ZrRhSn [P-62c], dilute As solute / r²SCAN (remark: it replaces Sn; with a chemical potential of -0.77 eV for the replaced atom) / enthalpy of dissolution of the solute from its elemental form -0.97 eV
FePd2 [I4/mmm], dilute Sr solute / r²SCAN (remark: it replaces Pd; with a chemical potential of -0.24 eV for the replaced atom) / enthalpy of dissolution of the solute from its elemental form 1.22 eV
hexagonal Cu-Sn compound Cu3Sn [P63/mmc, hexagonal], indium dissolved at low concentration / r²SCAN (remark: it replaces Sn; with a chemical potential of 0.0 eV for the replaced atom) / enthalpy of dissolution of the solute from its elemental form -0.19 eV
cubic praseodymium arsenide PrAs [Fm-3m, cubic], strontium dissolved at low concentration / r²SCAN+rVV10 (remark: it replaces Pr; with a chemical potential of -3.55 eV for the replaced atom) / enthalpy of dissolution of the solute from its elemental form -2.23 eV
orthorhombic scandium telluride Sc2Te [Pnma, orthorhombic], nickel dissolved at low concentration / r²SCAN (remark: it replaces Te; with a chemical potential of -2.72 eV for the replaced atom) / enthalpy of dissolution of the solute from its elemental form -0.96 eV
D03 Fe3Co [Fm-3m], dilute Rh solute / r²SCAN (remark: it replaces Fe; with a chemical potential of -0.02 eV for the replaced atom) / enthalpy of dissolution of the solute from its elemental form -0.54 eV
orthorhombic PtSi [Pnma], dilute Mo solute / r²SCAN (remark: it replaces Pt; with a chemical potential of -1.38 eV for the replaced atom) / enthalpy of dissolution of the solute from its elemental form -0.60 eV
CaRuO3 [Pnma], dilute Mn solute / r²SCAN (remark: it replaces Ru; with a chemical potential of -1.4 eV for the replaced atom) / enthalpy of dissolution of the solute from its elemental form -4.13 eV
rhombohedral Sr-Sn compound SrSn3 [R-3m, rhombohedral], copper dissolved at low concentration / r²SCAN (remark: it replaces Sn; with a chemical potential of 0.0 eV for the replaced atom) / enthalpy of dissolution of the solute from its elemental form 0.65 eV
SrCo2Al9 [P6/mmm], dilute In solute / r²SCAN (remark: it replaces Al; with a chemical potential of -0.35 eV for the replaced atom) / enthalpy of dissolution of the solute from its elemental form -0.01 eV
cubic As1 In4 Sb3 [P-43m, cubic], vanadium dissolved at low concentration / r²SCAN+rVV10 (remark: it replaces In; with a chemical potential of -0.4 eV for the replaced atom) / enthalpy of dissolution of the solute from its elemental form 0.55 eV
Mg17Al12 [I-43m], dilute Si solute / r²SCAN (remark: it replaces Al; with a chemical potential of 0.0 eV for the replaced atom) / enthalpy of dissolution of the solute from its elemental form 0.26 eV
In [I4/mmm], dilute Ge solute / r²SCAN (remark: it replaces In) / enthalpy of dissolution of the solute from its elemental form 0.68 eV / enthalpy of dissolution per solute atom at saturation 0.68 eV / misfit volume ΔV -5.7 Å³ per solute atom
cubic aluminum titanium nitride AlTi7N8 [Fm-3m, cubic], copper dissolved at low concentration / r²SCAN (remark: it replaces Al; with a chemical potential of -2.23 eV for the replaced atom) / enthalpy of dissolution of the solute from its elemental form 0.59 eV
ScHf4N5 [I4/m], dilute Al solute / r²SCAN (remark: it replaces Hf; with a chemical potential of -2.08 eV for the replaced atom) / enthalpy of dissolution of the solute from its elemental form 0.07 eV
eta-Mo3Fe3N [Fd-3m, cubic], dilute O_N / r²SCAN (remark: with a chemical potential of -1.09 eV for the replaced atom) / enthalpy of dissolution of the solute from its elemental form -1.78 eV